First-principles data

compound & system & method & remark & result \\
\hline
reaction TaH2(NH2)Cp2* → TaH(NH2)Cp2* + H* on N-terminated ε-TaN(10-11) & - & harmonic transition-state theory on optB88-vdW//rev-vdW-DF2 & the same calculation in rev-vdW-DF2 missed its lab check on barriers; an H atom lies under the surface at this top, so a lower path may exist & log10(kf/s⁻¹) at 200 °C 4.9; log10(kf/s⁻¹) at 300 °C 6.3; log10(kf/s⁻¹) at 400 °C 7.3 \\
reaction ZrCpCl3* + H* → ZrCl3* + CpH* on Si-terminated ZrSi2(021) (axes c < a < b) & - & harmonic transition-state theory on optB88-vdW//rev-vdW-DF2 & the same calculation in rev-vdW-DF2 missed its lab check on barriers; the saddle is only one stage's, and another may be higher; DFT didn't follow the whole path & log10 of the forward rate coefficient in s⁻¹ per surface site at 200 °C, for unit coverages of the reactants -8.7; log10 of the forward rate coefficient in s⁻¹ per surface site at 300 °C, for unit coverages of the reactants -4.8; log10 of the forward rate coefficient in s⁻¹ per surface site at 400 °C, for unit coverages of the reactants -1.9; log₁₀(k_−1/s⁻¹), reverse step, per site with θ = 1 for each reacting adsorbate, T = 300 °C -1.9 \\
the reaction CH3CHNCH3* → CH3CNCH3* + H* on Al-terminated Ni2Al3(10-11) & - & harmonic transition-state theory on r²SCAN+rVV10//rev-vdW-DF2 & the same calculation in rev-vdW-DF2 missed its lab check on barriers & log10(kf/s⁻¹) at 200 °C 8.6; log10(kf/s⁻¹) at 300 °C 9.4; log10(kf/s⁻¹) at 400 °C 10.1; log₁₀(k_−1/s⁻¹), reverse step, per site with θ = 1 for each reacting adsorbate, T = 300 °C 8.0; log10 of the reactive uptake coefficient per gas-surface collision at T = 300 °C 0.0 \\
surface reaction Al(CH3CH(CH2)CH3)3(ads) + RuCl4(ads) → Al(CH3CH(CH2)CH3)3Cl(ads) + RuCl3(ads) on Al-terminated RuAl(100) & - & harmonic transition-state theory on RPBE//rev-vdW-DF2 & a lower minimum lies just before the saddle; further bonds break past the saddle & log10 of the forward rate coefficient in s⁻¹ per surface site at 200 °C, for unit coverages of the reactants 5.3; log10 of the forward rate coefficient in s⁻¹ per surface site at 300 °C, for unit coverages of the reactants 6.5; log10 of the forward rate coefficient in s⁻¹ per surface site at 400 °C, for unit coverages of the reactants 7.4 \\
CH3OH(a) → CH3O(a) + H(a) on the Ru(0001) surface with a preadsorbed oxygen density of 5.9 atoms/nm² & 1.02 nm² of surface per periodic cell & harmonic transition-state theory on optB88-vdW//rev-vdW-DF2 & the same calculation in rev-vdW-DF2 missed its lab check on clean surfaces' barriers & log10(kf/s⁻¹) at 200 °C 3.6; log10(kf/s⁻¹) at 300 °C 5.3; log10(kf/s⁻¹) at 400 °C 6.4; log₁₀(k_−1/s⁻¹), reverse step, per site with θ = 1 for each reacting adsorbate, T = 300 °C 6.5 \\
reaction Sc(Me-amd)3* → Sc(CH3NC(CH3)NCH2)(Me-amd)2* + H* on Al/Sc-terminated Al3Sc(111) precovered with 6.9 H per nm² & 2.03 nm² cell, Me-amd: N,N'-dimethylacetamidinate & harmonic transition-state theory on RPBE//rev-vdW-DF2 & the layer rearranges into a higher form than its reference, and a lower one may exist; the search may have missed a lower arrangement of the layer; may be too fast, as any rise to the separated fragments isn't counted; the reactant is unbound in this method, so this means little & log10(kf/s⁻¹) at 200 °C 1.4; log10(kf/s⁻¹) at 300 °C 3.5; log10(kf/s⁻¹) at 400 °C 4.9 \\
reaction Nb(CH3)3Cl2* → Nb(CH3)2Cl2* + CH3* on Si-terminated NbSi2(10-12) whose surface already holds 3.3 N(CH3)2 per nm² & 1.53 nm² of surface per periodic cell & harmonic transition-state theory on optB88-vdW//rev-vdW-DF2 & the same calculation in rev-vdW-DF2 missed its lab check on clean surfaces' barriers; the layer rearranges into a higher form than its reference, and a lower one may exist; the search may have missed a lower arrangement of the layer; may be too fast, as any rise to the separated fragments isn't counted & log10(kf/s⁻¹) at 200 °C 10.9; log10(kf/s⁻¹) at 300 °C 11.3; log10(kf/s⁻¹) at 400 °C 11.6; common logarithm of the reaction probability per surface collision from the gas phase at 300 °C, layer blocking not included -4.5 \\
the reaction HfCl4* + SiI3* → HfCl3* + SiClI3* on Si-terminated HfSi(210) (axes b < c < a) & - & harmonic transition-state theory on RPBE//rev-vdW-DF2 & an adsorbate has partly split; close to its periodic image, so may depend on the cell's size; the barrier may be too low, as DFT didn't follow the whole path; a much lower path may exist & log10 of the forward rate coefficient in s⁻¹ per surface site at 200 °C, for unit coverages of the reactants -8.8; log10 of the forward rate coefficient in s⁻¹ per surface site at 300 °C, for unit coverages of the reactants -5.1; log10 of the forward rate coefficient in s⁻¹ per surface site at 400 °C, for unit coverages of the reactants -2.5 \\
reaction AlH2(dmap)* → AlH2* + dmap* on Al/Cu-terminated η2-CuAl(001) (axes b < c < a) & dmap: 1-dimethylamino-2-propoxide & harmonic transition-state theory on rev-vdW-DF2 & this method missed its lab check on barriers & log10(kf/s⁻¹) at 200 °C -4.4; log10(kf/s⁻¹) at 300 °C -1.1; log10(kf/s⁻¹) at 400 °C 1.1; log₁₀(k_−1/s⁻¹), reverse step, per site with θ = 1 for each reacting adsorbate, T = 300 °C 3.3; log10 of the reactive uptake coefficient per gas-surface collision at T = 300 °C 0.0 \\
reaction Ni(acac)2* → Ni(CH3C(O)CHC(CH2)O)(acac)* + H* on Ni/Si-terminated NiSi(010) (axes b < a < c) & acac: acetylacetonate & harmonic transition-state theory on r²SCAN+rVV10//rev-vdW-DF2 & the same calculation in rev-vdW-DF2 missed its lab check on barriers; the barrier may be far too high, as the path may not begin at the reactant's lowest pose & log10(kf/s⁻¹) at 200 °C 3.1; log10(kf/s⁻¹) at 300 °C 4.9; log10(kf/s⁻¹) at 400 °C 6.2; log₁₀(k_−1/s⁻¹), reverse step, per site with θ = 1 for each reacting adsorbate, T = 300 °C -2.3; log10 of the reactive uptake coefficient per gas-surface collision at T = 300 °C 0.0 \\
conversion of adsorbed NiCl2 and adsorbed silicon into adsorbed NiCl and adsorbed SiCl on Ni(111) & - & harmonic transition-state theory on r²SCAN+rVV10//rev-vdW-DF2 & the same calculation in rev-vdW-DF2 missed its lab check on barriers; the saddle is only one stage's, and another may be higher; a lower minimum lies just before the saddle; DFT didn't follow the whole path & log10 of the forward rate coefficient in s⁻¹ per surface site at 200 °C, for unit coverages of the reactants 10.4; log10 of the forward rate coefficient in s⁻¹ per surface site at 300 °C, for unit coverages of the reactants 10.8; log10 of the forward rate coefficient in s⁻¹ per surface site at 400 °C, for unit coverages of the reactants 11.1 \\
reaction Ti(N(CH3)2)2Cl2* + H* → Ti(N(CH3)2)2Cl* + HCl* on Si-terminated C49-TiSi2(021) (axes a < c < b) & - & harmonic transition-state theory on rev-vdW-DF2 & this method missed its lab check on barriers & log10 of the forward rate coefficient in s⁻¹ per surface site at 200 °C, for unit coverages of the reactants -3.3; log10 of the forward rate coefficient in s⁻¹ per surface site at 300 °C, for unit coverages of the reactants -0.5; log10 of the forward rate coefficient in s⁻¹ per surface site at 400 °C, for unit coverages of the reactants 1.5; log₁₀(k_−1/s⁻¹), reverse step, per site with θ = 1 for each reacting adsorbate, T = 300 °C 9.3 \\
the reaction HfNI* → HfI* + N* on Hf/N-terminated HfN(100) & - & harmonic transition-state theory on r²SCAN+rVV10//rev-vdW-DF2 & the same calculation in rev-vdW-DF2 missed its lab check on barriers & log10(kf/s⁻¹) at 200 °C -26.3; log10(kf/s⁻¹) at 300 °C -19.6; log10(kf/s⁻¹) at 400 °C -14.9; log₁₀(k_−1/s⁻¹), reverse step, per site with θ = 1 for each reacting adsorbate, T = 300 °C 4.7 \\
the reaction BHOC(CF3)(CHC(CF3)(O))* → BOC(CF3)(CHC(CF3)(O))* + H* on Rh(100) & - & harmonic transition-state theory on RPBE//rev-vdW-DF2 & - & log10(kf/s⁻¹) at 200 °C 10.4; log10(kf/s⁻¹) at 300 °C 10.9; log10(kf/s⁻¹) at 400 °C 11.2; log₁₀(k_−1/s⁻¹), reverse step, per site with θ = 1 for each reacting adsorbate, T = 300 °C 3.7 \\
reaction Al(N(CH3)2)3* → Al(N(CH3)2)2* + N(CH3)2* on Al/Ni-terminated NiAl(110) precovered with 2.4 Me-amd per nm² & 1.64 nm² cell, Me-amd: N,N'-dimethylacetamidinate & harmonic transition-state theory on rev-vdW-DF2 & this method missed its lab check on clean surfaces' barriers; the saddle has no imaginary mode on a rigid slab; may be too fast, as any rise to the separated fragments isn't counted & log10(kf/s⁻¹) at 200 °C 3.1; log10(kf/s⁻¹) at 300 °C 4.8; log10(kf/s⁻¹) at 400 °C 6.0 \\
dissociation of adsorbed Al(CH3)Cl2 into adsorbed AlCl2 and CH3 on the Al-terminated (110) surface of D0₂₃ ZrAl3 & - & harmonic transition-state theory on RPBE//rev-vdW-DF2 & - & log10(kf/s⁻¹) at 200 °C 8.6; log10(kf/s⁻¹) at 300 °C 9.3; log10(kf/s⁻¹) at 400 °C 9.7; log₁₀(k_−1/s⁻¹), reverse step, per site with θ = 1 for each reacting adsorbate, T = 300 °C 10.6; log10 of the reactive uptake coefficient per gas-surface collision at T = 300 °C 0.0 \\